Computed values

Sc3Ge4 (space group Cmcm), neutral Ge vacancy (next to 2 Ge and 7 Sc), 42-atom cell / HISS / density of states within about 0.4 eV of the Fermi level 0.305 states/eV per atom
K2SBr6 (space group Fm-3m) / PET-MAD-S 1.6+D3(BJ) (machine-learned potential) / volume 29.5 Å³ per atom
intermetallic Sc$_{2}$IrAg (space group P4/mmm, No. 123), In-for-Ir substitution, 1 in 8 / PBEsol / density of states within about 0.4 eV of the Fermi level 0.660 states/eV per atom
intermetallic Sc$_{4}$AgZn$_{5}$ (space group P4/mmm, No. 123) / PBEsol (remark: without LO-TO splitting) / highest zone-center phonon frequency 216 cm⁻¹
HfZrMo, (100) film, about 8 Å thick, with Nb for the outermost Zr / HISS / density of states within about 0.2 eV of the Fermi level 0.752 states/eV per atom
Zr$_{4}$Sb$_{2}$AsP (space group P$\bar{3}$m1, No. 164), neutral Zr vacancy (3-fold site), 32-atom cell / LDA / density of states within about 0.4 eV of the Fermi level 0.470 states/eV per atom
scandium indium aluminum nitride (Sc$_{2}$In$_{3}$AlN$_{6}$) (space group P2/m, No. 10), O-for-N substitution (next to 2 Al, 3 In and 1 Sc), 1 in 12 / r2SCAN / substitution energy -1.92 eV
intermetallic Au$_{5}$In$_{3}$ (space group Cmcm, No. 63) / r2SCAN / density of states within about 0.4 eV of the Fermi level 0.311 states/eV per atom
Sn$_{3}$SiSeO$_{7}$ (space group C2, No. 5) / PBEsol (remark: doubtful: the cell and its end members may not have kept one structure) / energy of mixing from Sn3SiO8 and Sn3SiSe8 in the C222 structure 153.3 meV/atom
Ti2Cu3Si (space group P63/mmc), (10-10) surface, 12.6 Å film / HSEsol / density of states within about 0.2 eV of the Fermi level 0.361 states/eV per atom / spin polarisation near the Fermi level 21.27 % / largest spin moment on one atom 1.296 μB
intermetallic MoCo$_{3}$Ni$_{4}$ (space group I4/mmm, No. 139) / HSE06 (remark: doubtful: it includes the strain energy of another functional's geometry) / formation energy 0.00 eV per atom
ZrTi4Co (space group P4/mmm), (110) surface, 4.2 Å film / PBEsol / mean distance to the nearest neighbour 2.522 Å / distance between the film's outermost nuclei 2.091 Å / shortest distance between two atoms 2.311 Å
Pb3S2Te (space group C2/c), Ag substituting for Pb (site 1 of 2), 1 in 18 / PET-OMat-S (machine-learned potential) / substitution energy 0.96 eV
ordered MgSe$_{0.8}$Te$_{0.2}$ (space group I$\bar{4}$m2, No. 119), (100) slab, 8.6 Å film / r²SCAN+D3(BJ) / electron affinity 3.13 eV
ordered InCl$_{0.6}$I$_{0.4}$ (space group C2/m, No. 12), (100) slab, 12.7 Å film / HSE06 / surface energy 0.00 J/m²
tantalum niobium molybdenum sulfide (Ta$_{2}$NbMo$_{2}$S$_{10}$) (space group P1, No. 1), I-for-S substitution (site 5 of 10), 1 in 20 / r²SCAN+rVV10+SOC (remark: doubtful: it includes the strain energy of another functional's geometry) / substitution energy 0.49 eV